Calculated properties

Crystal & Symmetry & Method & Result \\
\hline
Ni2CuB2 & P4/mbm & r2SCAN meta-GGA & electrons per atom (filled shells, Ni 3d) 8.8; band centre from the Fermi level (filled shells, Ni 3d) -2.62 eV; electrons per atom (filled shells, Cu 3d) 9.6; band centre from the Fermi level (filled shells, Cu 3d) -3.57 eV; electrons per atom (filled shells, B 2p) 2.8; band centre from the Fermi level (filled shells, B 2p) -5.24 eV \\
LaTa3O9 & C2/m & r²SCAN shifted to the HSE06 gap & refractive index at 589 nm (at 47° from a) 2.15; refractive index at 589 nm (at 12° from c) 2.15; refractive index at 589 nm (along b) 2.16 \\
tetragonal ZnCoTi$_2$ & P4/mmm, no. 123 & r2SCAN meta-GGA & formation energy -0.30 eV per atom \\
trigonal Mo$_4$MnK$_4$O$_{15}$ & P$\bar{3}$, no. 147 & r²SCAN+U & bulk over shear modulus 2.20; longitudinal sound speed 4.27 km/s; transverse sound speed 2.27 km/s; mean sound speed 2.54 km/s; Debye temperature 301 K; minimum lattice thermal conductivity 0.78 W/(m K) \\